Within GGA-PBE, a (11-20)-oriented PbSiGe2 surface in No. 160 (thickness t = 4.2 Å) is found to have a mean distance to the nearest neighbour of 2.498 Å, a distance between the film's outermost nuclei of 3.113 Å and a shortest distance between two atoms of 2.399 Å.

Within r²SCAN+rVV10, Ti3SnS8 in P-3m1 is found to have a volume of 20.3 Å³/atom.